RPBE ΔSCF on r2SCAN+rVV10 geometries predicts that a surface Rh atom (bonded to 9 Rh, and to F of the adsorbate; level with the adsorbate-free surface's top heavy atom; one of 5 alike) beside the adsorbed product of the step WF6 → WF5* + F* on bare Rh(111) (coverage 1.01 per nm²) (remark: its lab check passed, but had no case like this; the product may have lower forms) has a BE(Rh 3d5/2) relative to the Fermi edge with single-line experimental calibration of 306.84 eV and a binding energy offset of the rhodium 3d5/2 photoemission peak from the substrate's own peak of -0.38 eV.